First-principles data

[DFT-PBEsol] Na3PTe4 (space group Pmn21): electron effective mass m* = 0.73 m₀
[DFT-r2SCAN] orthorhombic PdK₂F₃Cl (space group Amm2): θ_D from the mean sound velocity = 233.7 K
[r2SCAN+D3(BJ)] trigonal V₃NbSe₆Te₂ (space group P3m1): ΔH_f = -0.76 eV atom⁻¹
[DFT (LDA)] rhombohedral V₂S₃ (space group R-3c): density of states within about 0.2 eV of the Fermi energy = 0.615 states/eV per atom
[DFT-r2SCAN] trigonal Hg₂PbTe₃ (space group P-3m1), at p = 3 GPa: atomic volume = 28.6 Å³/atom
[rev-vdW-DF2] hexagonal close-packed Ni, +2.25% [0001]/[1-100] shear strain: magnetic moment = 0.61 Bohr magnetons per atom; vs expt.: unstrained Ni (Fm-3m): saturation moment per atom 0.6 μB (bulk value)
[DFT-r2SCAN] monoclinic ZrHg₃Se₂Br₆ (space group P2₁/c): reciprocal of the direction-averaged inverse hole effective mass = 2.010 m₀
[DFT-PBEsol] Ni3Sn (space group P63/mmc): density of states within about 0.2 eV of the Fermi energy = 0.594 states/eV per atom
[DFT-PBEsol] monoclinic ordered Sc₀.₇₅In₀.₂₅N (space group C2/c), (001) plane strained biaxially by -1.5%: electron effective mass m* = 0.39 m₀
[SCAN+rVV10] SnSiO4 (space group P312): electron effective mass m* = 0.61 m₀
[BEEF-vdW] FeCoNi3 (space group R3m), at 4 GPa: density of states within about 0.2 eV of the Fermi energy = 1.014 states/eV per atom, spin polarization ratio near the Fermi energy = -69.23 %, highest spin magnetic moment among all atomic sites = 2.503 μ_B
[DFT-HSE06] tetragonal Ni₂Co₃ (space group P4/mmm), (110) plane strained biaxially by +0.75%: magnetic moment = 1.41 Bohr magnetons per atom; vs expt.: unstrained Co0.6Ni0.4 (alloy, Fm-3m): saturation moment per atom 1.33 μB
[rev-vdW-DF2] triclinic PbAs₂O₂F₈ (space group P-1) (remark: doubtful): reciprocal of the direction-averaged inverse hole effective mass = 4.086 m₀
[HSE12] hexagonal Co₅Ru (space group P-62m) (remark: doubtful: the cell isn't fully relaxed): density of states within about 0.2 eV of the Fermi energy = 0.274 states/eV per atom, spin polarization ratio near the Fermi energy = -13.04 %, highest spin magnetic moment among all atomic sites = 2.345 μ_B
[DFT-HSE06] rhombohedral InHgAsSe (space group R3m), +1.12% [1-100]/[11-20] shear strain: calculated direct band gap = 0.197 eV
[DFT-PBEsol] tetragonal Fe₂YC₂ (space group I4/mmm): density = 6.807 g/cm^3, mean nearest-neighbour distance = 2.097 Å, lattice constant a = 3.413 Å, length of lattice vector c = 9.406 Å, average distance from the Y site to its 22 nearest neighbors = 3.001 Å
[HISS] trigonal MoW₂SiC₄ (space group P3m1), (0001) plane strained biaxially by -2%: calculated E_gap = 0.00 eV
[DFT-PBEsol] monoclinic Ca₃BaGe₄O₁₂ (space group Pm): electron effective mass m* = 0.47 m₀
[DFT-HSE06] tetragonal SrLi₂GeSe₄ (space group I-42m): atomic volume = 24.2 Å³/atom
[DFT-HSE06] CsKInBi (space group R3m): calculated direct band gap = 0.948 eV, reciprocal of the direction-averaged inverse hole effective mass = 0.575 m₀
[SCAN] cubic GaIrTiMg (space group F-43m): calculated E_gap = 1.24 eV
[AM05] cubic CaSiO₃ perovskite (space group Pm-3m), -2.25% biaxial strain in (001), no Poisson relaxation: reciprocal of the direction-averaged inverse hole effective mass = 0.856 m₀, strain energy E_s = 16.63 meV per atom, direction-averaged in-plane stress σ_ip (positive for tension) = -13.52 GPa
[DD-PBE0] monoclinic MgSiO₃ (space group P2₁/c), (100) plane strained biaxially by +1%: calculated E_gap = 8.48 eV; vs expt.: unstrained MgSiO3 (enstatite, Pbca): band gap 8.8 eV (300 K, normal-incidence specular reflectance)
[DFT (LDA)] tetragonal RuFe₂Cr (space group I4/mmm): density of states within about 0.2 eV of the Fermi energy = 1.227 states/eV per atom, ⟨v_F⟩ = 3.246 10⁵ m/s, spin polarization ratio near the Fermi energy = -27.00 %, highest spin magnetic moment among all atomic sites = 0.628 μ_B